compound & case & functional & remark & log10 of the equilibrium fractional coverage by the intact molecule, ignoring reactions (250 °C) \\
\hline
bare Ru(0001) & tris(acetylacetonato)rhodium adsorbed on a full inhibitor layer of (dimethylamino)trimethylsilane (bound by SiMe3(NMe2) → SiC5H14N* + ½ H2; 1.9 per nm²), less one molecule per cell,, 1.57 nm² cell, gas at 10 Pa & transition-state theory on optB88-vdW//r2SCAN+rVV10 & not checked against measurements; with estimated vibrations & -1.2 \\
W (110), bare & W(CO)6 adsorbed on a full inhibitor layer of aniline (bound by aniline → C6H6N* + ½ H2; 2.7 per nm²), less one molecule per cell,, 1.48 nm² cell, gas at 10 Pa & transition-state theory on optB88-vdW//r2SCAN+rVV10 & not checked against measurements; with estimated vibrations & -9.3 \\
clean TiN(100) surface & tris(acetylacetonato)rhodium adsorbed, 1.78 nm² cell, gas at 10 Pa & transition-state theory on rev-vdW-DF2//r2SCAN+rVV10 & not checked against measurements; crowded by its periodic images; the adsorbed molecule has a nearly broken bond & 0.0 \\
amorphous HfO$_2$ film surface with an areal OH density of 6.7/nm² & ZrCl4 adsorbed on a full inhibitor layer of aniline (bound by aniline + OH* → C6H6N* + H2O; 4.2 per nm²), less one molecule per cell,, 1.19 nm² cell, gas at 10 Pa & transition-state theory on r2SCAN+rVV10 & not checked against measurements; one patch of a glass that a learned potential made; with estimated vibrations & 0.0 \\